YIn2GaN4 (Pm) | PET-OMAD-S (machine-learned potential) | min. optical phonon freq. at Γ (imag. as negative): 79.79 1/cm
Ca3Zn3BiAs2H3 (R3), on the lattice of Ca3Zn3BiSb2H3 | PBEsol | min. optical phonon freq. at Γ (imag. as negative): 60.41 1/cm
CrAs2 (P63/mmc) | PET-OMat-S (machine-learned potential) | min. optical phonon freq. at Γ (imag. as negative): 52.69 1/cm
AgInRuH6 (P312) | r2SCAN | min. optical phonon freq. at Γ (imag. as negative): 66.93 1/cm | mean clamped-ion dielectric constant: 7.502 | static refractive index n(0) averaged over directions: 2.739